DFT results

compound & case & method & remark & result \\
\hline
cleavage of chlorine from surface-bound AlClI₃, with AlI₃ and Cl both staying adsorbed, on θ-CuAl₂(001) terminated by aluminum & - & RPBE//rev-vdW-DF2 & an adsorbate has partly split; no saddle was found on the path & energy barrier of the proposed pathway from the adsorbed reactant 0.11 eV \\
dissociation of adsorbed cyclo[CH(SiH₂)CHCHCHCH] into adsorbed Cp and SiH₂ on the Si-terminated (112) surface of tetragonal MoSi₂ & - & optB88-vdW//rev-vdW-DF2 & the same calculation in rev-vdW-DF2 missed its lab check; the surface itself rearranges; no saddle, as the path falls straight to the products & energy barrier of the proposed pathway from the adsorbed reactant 0.95 eV \\
reaction AlCpI2* → AlCpI* + I* on Al-terminated Al3Ti(110) & - & r2SCAN+rVV10//rev-vdW-DF2 & the same calculation in rev-vdW-DF2 missed its lab check; no saddle was found on the path; the top lies below the separated reactants or products & energy barrier of the proposed pathway from the adsorbed reactant 0.00 eV; top of the proposed energy profile, with the gas-phase reactant as the zero of energy -2.35 eV \\
dissociation of adsorbed Si₂H₆ into adsorbed SiH₃SiH₂ and an adsorbed H atom on Si-terminated MnP-type RhSi(011) (axes b < a < c) & - & rev-vdW-DF2 & this method missed its lab check; no saddle, as the path falls straight to the products & energy barrier of the proposed pathway from the adsorbed reactant 0.04 eV; top of the proposed energy profile, with the gas-phase reactant as the zero of energy -0.82 eV \\
HCO* dissociation to CO* + H* at the (0001) surface of ruthenium & - & optB88-vdW//rev-vdW-DF2 & the same calculation in rev-vdW-DF2 missed its lab check; no saddle, as the path falls straight to the products & energy barrier of the proposed pathway from the adsorbed reactant 0.09 eV \\
the reaction SiBr2I* → SiBr2* + I* on Si-terminated TiSi(210) (axes b < c < a) & - & r2SCAN+rVV10//rev-vdW-DF2 & the same calculation in rev-vdW-DF2 missed its lab check; no saddle, as the path falls straight to the products & energy barrier of the proposed pathway from the adsorbed reactant 0.06 eV \\
the reaction MoOF4* → MoF4* + O* on Mo(321) & - & RPBE//rev-vdW-DF2 & it probably has a faster way to split; no saddle, as the path falls straight to the products & energy barrier of the proposed pathway from the adsorbed reactant 0.34 eV; top of the proposed energy profile, with the gas-phase reactant as the zero of energy -2.40 eV \\
SiF₂CH₃(ads) → SiFCH₃(ads) + F(ads) on Si-terminated tetragonal WSi₂(112) & - & rev-vdW-DF2 & this method missed its lab check; no saddle, as the path falls straight to the products & energy barrier of the proposed pathway from the adsorbed reactant 0.28 eV \\
the reaction SiH2Cl2* → SiH2Cl* + Cl* on Sc/Si-terminated ScSi(010) (axes c < a < b) & - & RPBE//rev-vdW-DF2 & it probably has a faster way to split; no saddle was found on the path & energy barrier of the proposed pathway from the adsorbed reactant 0.00 eV; top of the proposed energy profile, with the gas-phase reactant as the zero of energy -1.56 eV \\
Rh(cyclo[CCHCHCHCH])(cod)* → Rh(cod)* + cyclo[CCHCHCHCH]* on Rh(211) & cod: 1,5-cyclooctadiene & r2SCAN+rVV10//rev-vdW-DF2 & the same calculation in rev-vdW-DF2 missed its lab check; no saddle, and the path may rise further; the slab's lower magnetic state isn't used & energy barrier of the proposed pathway from the adsorbed reactant 0.55 eV \\
Co(PF₃)₃(ads) → Co(PF₃)₂(ads) + PF₃(ads) on mixed-terminated (Co/Si) CoSi(100) & - & optB88-vdW//rev-vdW-DF2 & the same calculation in rev-vdW-DF2 missed its lab check; no saddle, as the path falls straight to the products & energy barrier of the proposed pathway from the adsorbed reactant 0.14 eV \\
Al(CH₃CH(CH₂)CH₃)Cl₂* → AlCl₂* + CH₃CH(CH₂)CH₃* on CoAl(110) (mixed Al/Co termination) & - & optB88-vdW//rev-vdW-DF2 & the same calculation in rev-vdW-DF2 missed its lab check; no saddle, as the path falls straight to the products & energy barrier of the proposed pathway from the adsorbed reactant 0.23 eV; top of the proposed energy profile, with the gas-phase reactant as the zero of energy -1.83 eV \\